| Compound | Space group | Case | Theory | Remark | Result |
|---|---|---|---|---|---|
| ZrCoGe | Pnma, no. 62 | (0 1 0) surface, d<sub>slab</sub> = 7.8 Å | r2SCAN+rVV10 | - | DOS near E<sub>F</sub> (about ±0.2 eV) 0.768 states/eV per atom |
| PbAl<sub>2</sub>ZrO<sub>6</sub> | P-3m1, no. 164 | (11-20) surface, d<sub>slab</sub> = 5.2 Å | WC | - | ionization potential (IP) 4.7 eV |
| LaAg<sub>2</sub>Zn | R-3m, no. 166 | (11-20) surface, d<sub>slab</sub> = 11.4 Å | r2SCAN meta-GGA | - | mean nearest-neighbour (NN) spacing 2.822 Å; film thickness (nucleus to nucleus) 9.203 Å; shortest interatomic distance d<sub>min</sub> 2.704 Å |
| anti-bixbyite Zn<sub>3</sub>N<sub>2</sub> | - | In<sub>Zn</sub> defect, 1 of 24 replaced | N12 | doubtful | substitution energy E<sub>sub</sub> 1.3 eV |
| La<sub>2</sub>Zn<sub>3</sub>GaGe<sub>4</sub> | P-4m2, no. 115 | v<sub>La</sub><sup>0</sup> defect, cell size N<sub>atoms</sub> = 30 | r2SCAN+SOC | - | DOS near E<sub>F</sub> (about ±0.4 eV) 0.272 states/eV per atom |
| Ti<sub>4</sub>MnCo<sub>5</sub> | P4/mmm, no. 123 | (1 1 0) surface, d<sub>slab</sub> = 4.2 Å | GGA-PBEsol | - | surface energy per unit area 2.1 J/m^2 |
| V<sub>3</sub>C<sub>2</sub> | Cmcm, no. 63 | - | PET-OMat-S (machine-learned potential) | - | bulk modulus B 270 GPa |
| Ba<sub>2</sub>Au<sub>3</sub>Sn<sub>4</sub>Ge | P-4m2, no. 115 | v<sub>Au</sub><sup>0</sup> defect (5-fold site), 30-site supercell, all Δμ = 0 relative to the elemental phases | AM05 | doubtful: it includes the strain energy of another functional's geometry | E<sub>f</sub> 1.3 eV |
| Ti3B4 | Immm | - | mBEEF | - | DOS near E<sub>F</sub> (about ±0.4 eV) 0.374 states/eV per atom |
| In<sub>3</sub>Ga<sub>3</sub>As<sub>2</sub>Sb<sub>4</sub> | Pmm2, no. 25 | - | mBEEF | - | calculated occupied-unoccupied gap 0.000 eV |
| LaNi4Cu | P-6m2 | - | r2SCAN meta-GGA | - | lattice constant a 5.002 Å; lattice parameter c 3.935 Å |
| MgSc<sub>2</sub>Mn | P4/mmm, no. 123 | (1 1 0) surface, d<sub>slab</sub> = 8.9 Å | HSE06 hybrid DFT | - | calculated band gap E<sub>g</sub> 0.0 eV |